According to r2SCAN, a Ga atom (bonded to 4 O; 3.47 Å from the defect) at interstitial H (charge -1; as a hydroxyl; nearest metals Ga at 2.5 Å, Ga at 2.5 Å, Ga at 2.6 Å, Ga at 3.0 Å and Ga at 3.1 Å) in a-GaZnO (Ga:Zn = 2:1) (remark: such values missed their lab check; a learned potential made the glass; metals trap two of the electrons; includes a lasting rearrangement of the glass; the sign means little, as η is near 1) has a ⁷¹Ga C_Q of 14.2 MHz and an asymmetry parameter of the nuclear quadrupole interaction of 0.99.
According to LAK on r2SCAN geometries, a Ga atom (neighbours O at 1.85, 1.85 and 1.89 Å; H at 1.55 Å; nearest metal Ga at 3.00 Å; 1.55 Å from the defect) at interstitial H (charge -1; as H on metal; nearest metals Ga at 1.5 Å, In at 2.7 Å, Ga at 2.8 Å, Ga at 3.5 Å and Ga at 3.6 Å) in amorphous In-Ga oxide (In:Ga = 1:2) (remark: such values missed their lab check; a learned potential made the glass; usually not the lowest form at this charge; includes a lasting rearrangement of the glass; the sign means little, as η is near 1) has a ⁷¹Ga C_Q of -23.8 MHz and an asymmetry parameter of the nuclear quadrupole interaction of 0.98.
According to LAK on r2SCAN geometries, a Ga atom (bonded to 4 O at 1.79 to 1.89 Å) in a-InGaO (In:Ga = 1:1) (quenched sample no. 8, free of defects) (remark: such values missed their lab check; a learned potential made the glass) has a ⁷¹Ga C_Q of -17.8 MHz.
According to LAK on r2SCAN geometries, a Ga atom (bonded to 5 O; 3.78 Å from the defect) at interstitial H (charge +1; as a hydroxyl; nearest metals Ga at 2.4 Å, Zn at 2.6 Å, Zn at 2.7 Å, In at 2.7 Å and Ga at 3.0 Å) in amorphous indium gallium zinc oxide with an atomic ratio of In:Ga:Zn = 2:1:3 (remark: such values missed their lab check; a learned potential made the glass) has a ⁷¹Ga C_Q of 9.3 MHz.
According to r2SCAN, a Ga atom (bonded to 4 O; 2.69 Å from the defect) at interstitial H (charge -1; as H on metal; nearest metals In at 1.8 Å, Ga at 2.5 Å, Ga at 2.7 Å, Ga at 2.9 Å and Ga at 3.0 Å) in a-InGaO (In:Ga = 1:5) (remark: such values missed their lab check; a learned potential made the glass; usually not the lowest form at this charge) has a ⁷¹Ga C_Q of -10.0 MHz and an asymmetry parameter of the nuclear quadrupole interaction of 0.83.
At the LAK on r2SCAN geometries level, a Ga atom (bonded to 4 O at 1.83 to 1.91 Å) (the 3rd highest in coupling of 3 such) in amorphous In-Ga-Zn oxide (In:Ga:Zn = 1:4:1) (defect-free, quenched sample 8) (remark: such values missed their lab check; a learned potential made the glass) shows a ⁷¹Ga C_Q of -20.0 MHz.
At the r2SCAN level, a Ga atom (with a share of the trapped electrons; neighbours O at 1.88, 1.92 and 2.06 Å; nearest metal Ga at 2.54 Å; 1.38 Å from the defect) at an O vacancy holding one H (charge -1; as H on metal; the missing O was bonded to 3 Ga; nearest metals Ga at 1.4 Å, Ga at 1.5 Å, Ga at 2.6 Å, Ga at 2.8 Å and Ga at 3.4 Å) in amorphous Ga<sub>2</sub>O<sub>3</sub> (a-Ga<sub>2</sub>O<sub>3</sub>) (remark: such values missed their lab check; a learned potential made the glass; the structure isn't a minimum in HSE06; metals trap two of the electrons) shows a ⁷¹Ga C_Q of 27.8 MHz and an asymmetry parameter of the nuclear quadrupole interaction of 0.41.
At the r2SCAN with semicore states level, a Ga atom (bonded to 5 O at 1.88 to 2.06 Å) in amorphous In-Ga-Zn oxide (In:Ga:Zn = 3:1:1) (defect-free, quenched sample 5) (remark: such values missed their lab check; a learned potential made the glass) shows a ⁷¹Ga C_Q of -14.2 MHz.
At the r2SCAN level, a Ga atom (bonded to 4 O and 1 H; to 4 O without the defect; 1.96 Å from the defect) at interstitial H (charge -1; as H on metal; nearest metals Ga at 1.6 Å, Ga at 2.0 Å, Ga at 2.9 Å, In at 3.0 Å and Zn at 3.3 Å) in amorphous indium gallium zinc oxide with an atomic ratio of In:Ga:Zn = 1:3:6 (remark: such values missed their lab check; a learned potential made the glass; usually not the lowest form at this charge) shows a ⁷¹Ga C_Q of -15.3 MHz and an asymmetry parameter of the nuclear quadrupole interaction of 0.46.
At the LAK on r2SCAN geometries level, a Ga atom (bonded to 5 O; 3.75 Å from the defect) at an O vacancy holding one H (charge -1; as H on metal; the missing O was bonded to 2 In and 1 Ga; nearest metals Ga at 1.9 Å, In at 2.3 Å, In at 2.3 Å, In at 3.3 Å and In at 3.5 Å) in amorphous indium gallium zinc oxide with an atomic ratio of In:Ga:Zn = 3:2:1 (remark: such values missed their lab check; a learned potential made the glass; it may ionize in a larger cell; metals trap two of the electrons, and in HSE06 such forms are almost never as stable as charge +1; the sign means little, as η is near 1) shows a ⁷¹Ga C_Q of 15.9 MHz.
At the r2SCAN level, a Ga atom (bonded to 4 O; to 5 O without the defect; 2.31 Å from the defect) at an O vacancy (charge +2; the missing O was bonded to 1 In and 2 Ga; nearest metals Ga at 1.9 Å, Ga at 2.3 Å, In at 2.5 Å, In at 3.0 Å and Ga at 3.2 Å) in amorphous indium gallium zinc oxide with an atomic ratio of In:Ga:Zn = 2:3:1 (remark: such values missed their lab check; a learned potential made the glass) shows a ⁷¹Ga C_Q of 16.0 MHz and an asymmetry parameter of the nuclear quadrupole interaction of 0.63.
According to LAK on r2SCAN geometries, a Ga atom (bonded to 4 O at 1.81 to 1.93 Å) in a-GaZnO (Ga:Zn = 1:1) (quenched sample no. 8, free of defects) (remark: such values missed their lab check; a learned potential made the glass; the sign means little, as η is near 1) has a ⁷¹Ga C_Q of 12.5 MHz.
According to r2SCAN, a Ga atom (bonded to 4 O; 3.42 Å from the defect) at interstitial H (charge -1; as H on metal; nearest metals Zn at 1.6 Å, In at 1.9 Å, Ga at 2.5 Å, Ga at 3.0 Å and Ga at 3.4 Å) in amorphous indium gallium zinc oxide with an atomic ratio of In:Ga:Zn = 1:1:2 (remark: such values missed their lab check; a learned potential made the glass; usually not the lowest form at this charge; includes a lasting rearrangement of the glass; the sign means little, as η is near 1) has a ⁷¹Ga C_Q of 10.4 MHz and an asymmetry parameter of the nuclear quadrupole interaction of 0.97.
At the LAK on r2SCAN geometries level, a Ga atom (bonded to 5 O; 3.39 Å from the defect) at an O vacancy with two H 2.7 and 4.2 Å away (charge +2; as one H on metal and a hydroxyl; the missing O was bonded to 3 Ga; the metals nearest to the vacant site are Ga at 2.0 Å, Ga at 2.1 Å, Ga at 2.4 Å, Ga at 2.8 Å and Ga at 3.4 Å) in a-GaZnO (Ga:Zn = 5:1) (remark: such values missed their lab check; a learned potential made the glass) shows a ⁷¹Ga C_Q of -13.9 MHz.
At the LAK on r2SCAN geometries level, a Ga atom (bonded to 4 O; 3.23 Å from the defect) at an O vacancy with one H 3.8 Å away (charge -1; as H on metal; the missing O was bonded to 1 In, 1 Ga and 2 Zn; the metals nearest to the vacant site are Zn at 1.6 Å, In at 1.6 Å, Zn at 2.1 Å, Zn at 2.4 Å and Ga at 2.9 Å) in amorphous indium gallium zinc oxide with an atomic ratio of In:Ga:Zn = 1:1:4 (remark: such values missed their lab check; a learned potential made the glass; it may ionize in a larger cell; metals trap two of the electrons, and in HSE06 such forms are almost never as stable as charge +1) shows a ⁷¹Ga C_Q of -7.7 MHz.
At the r2SCAN level, a Ga atom (bonded to 4 O; 3.99 Å from the defect) at an O vacancy (charge 0; the missing O was bonded to 3 In and 2 Zn; nearest metals In at 1.5 Å, In at 2.3 Å, In at 2.4 Å, Zn at 2.4 Å and Zn at 2.5 Å) in amorphous indium gallium zinc oxide with an atomic ratio of In:Ga:Zn = 4:1:1 (remark: such values missed their lab check; a learned potential made the glass) shows a ⁷¹Ga C_Q of -25.1 MHz and an asymmetry parameter of the nuclear quadrupole interaction of 0.70.
At the r2SCAN level, a Ga atom (bonded to 4 O; 1.68 Å from the defect) at an O vacancy (charge +2; the missing O was bonded to 2 Ga and 2 Zn; nearest metals Ga at 1.7 Å, Zn at 2.1 Å, Ga at 2.5 Å, Zn at 2.7 Å and Ga at 3.1 Å) in low-density amorphous InGaZnO<sub>4</sub> (4.75 g/cm³) (remark: such values missed their lab check; a learned potential made the glass; includes a lasting rearrangement of the glass) shows a ⁷¹Ga C_Q of 15.9 MHz and an asymmetry parameter of the nuclear quadrupole interaction of 0.71.
At the r2SCAN with semicore states level, a Ga atom (bonded to 4 O at 1.84 to 1.87 Å) in a-InGaO (In:Ga = 2:1) (quenched sample no. 3, free of defects) (remark: such values missed their lab check; a learned potential made the glass) shows a ⁷¹Ga C_Q of 19.6 MHz.
At the r2SCAN level, a Ga atom (bonded to 4 O; 3.57 Å from the defect) at an O vacancy holding one H (charge +1; as H on metal; the missing O was bonded to 2 In and 1 Zn; nearest metals In at 2.0 Å, Zn at 2.1 Å, In at 2.1 Å, Zn at 2.9 Å and Ga at 3.6 Å) in amorphous indium gallium zinc oxide with an atomic ratio of In:Ga:Zn = 2:1:2 (remark: such values missed their lab check; a learned potential made the glass) shows a ⁷¹Ga C_Q of -18.2 MHz and an asymmetry parameter of the nuclear quadrupole interaction of 0.73.
At the HSE06 on r2SCAN geometries level, a Ga atom (bonded to 4 O; 2.00 Å from the defect) at an O vacancy (charge +2; the missing O was bonded to 1 In and 2 Ga; nearest metals Ga at 2.0 Å, In at 2.4 Å, Ga at 3.0 Å, Ga at 3.1 Å and Ga at 3.2 Å) in amorphous indium gallium zinc oxide with an atomic ratio of In:Ga:Zn = 1:2:1 (remark: such values missed their lab check; a learned potential made the glass) shows a ⁷¹Ga C_Q of -20.4 MHz.
At the LAK on r2SCAN geometries level, a Ga atom (bonded to 4 O; 3.55 Å from the defect) (the higher in coupling of 2 such) at interstitial H (charge +1; as a hydroxyl; nearest metals Zn at 2.4 Å, In at 2.5 Å, Zn at 2.6 Å, Ga at 2.8 Å and Zn at 3.5 Å) in amorphous indium gallium zinc oxide with an atomic ratio of In:Ga:Zn = 1:3:2 (remark: such values missed their lab check; a learned potential made the glass) shows a ⁷¹Ga C_Q of 11.1 MHz.
At the HSE06 on r2SCAN geometries level, a Ga atom (bonded to 4 O; 2.77 Å from the defect) at an O vacancy holding one H (charge +1; as H on metal; the missing O was bonded to 2 Ga and 1 Zn; nearest metals Ga at 1.8 Å, Zn at 1.9 Å, Ga at 2.8 Å, Ga at 3.2 Å and In at 3.5 Å) in amorphous In-Ga-Zn oxide (In:Ga:Zn = 10:1:1) (remark: such values missed their lab check; a learned potential made the glass; the sign means little, as η is near 1) shows a ⁷¹Ga C_Q of 18.3 MHz.
According to LAK on r2SCAN geometries, a Ga atom (neighbours O at 1.83, 1.84, 1.91 and 1.97 Å; nearest metal Ga at 3.17 Å; 2.04 Å from the defect) at an O vacancy (charge +2; the missing O was bonded to 3 In and 1 Ga; nearest metals Ga at 2.0 Å, In at 2.3 Å, In at 2.7 Å, In at 2.8 Å and In at 3.1 Å) in a-InGaO (In:Ga = 3:1) (remark: such values missed their lab check; a learned potential made the glass) has a ⁷¹Ga C_Q of 22.9 MHz and an asymmetry parameter of the nuclear quadrupole interaction of 0.56.